First-principles data

Compound; Case; Method; Remark; Solute binding energy relative to a substitutional site in bulk Ir, negative if bound [eV]
Al at the Σ3 symmetric tilt boundary with (111) boundary plane and [1-10] tilt axis in fcc Ir; solute replacing Ir at the GB plane, 0.77 nm² of boundary per solute atom; r2SCAN meta-GGA; this method missed its lab check; -0.15